HCHO* dissociation to HCO* + H* on Cl/Ir(111) with 7.8 Cl atoms/nm², 1.03 nm² cell by harmonic transition-state theory on rev-vdW-DF2 (remark: this method missed its lab check on clean surfaces' barriers; the layer rearranges into a higher form than its reference, and a lower one may exist; an adsorbed state may be short-lived; the search may have missed a lower arrangement of the layer) -> log10 of the forward rate constant in s⁻¹ (200 °C) 10.2, log10 of the forward rate constant in s⁻¹ (300 °C) 10.6, log10 of the forward rate constant in s⁻¹ (400 °C) 10.9
the reaction Al(N(CH3)3)* → Al* + N(CH3)3* on Al/Ru-terminated RuAl(110) by harmonic transition-state theory on RPBE//rev-vdW-DF2 -> log10 of the forward rate constant in s⁻¹ (200 °C) 4.0, log10 of the forward rate constant in s⁻¹ (300 °C) 5.6, log10 of the forward rate constant in s⁻¹ (400 °C) 6.7, log10 of the backward rate constant in s⁻¹ (300 °C, per site at unit coverages) 10.9
Rh(100) surface step *Rh(acac)2 + *H → *Rh(acac) + *Hacac, Hacac: acetylacetone (enol), acac: acetylacetonate by harmonic transition-state theory on RPBE//rev-vdW-DF2 (remark: the saddle is only one stage's, and another may be higher; DFT didn't follow the whole path) -> log10 of the forward rate constant in s⁻¹ (200 °C, per site at unit coverages) 4.2, log10 of the forward rate constant in s⁻¹ (300 °C, per site at unit coverages) 5.8, log10 of the forward rate constant in s⁻¹ (400 °C, per site at unit coverages) 7.0, log10 of the backward rate constant in s⁻¹ (300 °C, per site at unit coverages) 3.0
reaction MoCp(CO)2(NO)* + O* → Mo(CO)2(NO)* + cyclo[CH(O)CHCHCHCH]* on Mo(110) precovered with 11.4 O per nm², 1.75 nm² cell by harmonic transition-state theory on optB88-vdW//rev-vdW-DF2 (remark: the same calculation in rev-vdW-DF2 missed its lab check on clean surfaces' barriers; the layer rearranges into a higher form than its reference, and a lower one may exist; the layer rearranges into a lower form than its reference; the layer has a lower arrangement that the search missed; the path's real top is probably higher; only an estimate, as no saddle converged; may be too fast, as any rise to the separated fragments isn't counted) -> log10 of the forward rate constant in s⁻¹ (200 °C, per site at unit coverages) -28.1, log10 of the forward rate constant in s⁻¹ (300 °C, per site at unit coverages) -20.7, log10 of the forward rate constant in s⁻¹ (400 °C, per site at unit coverages) -15.5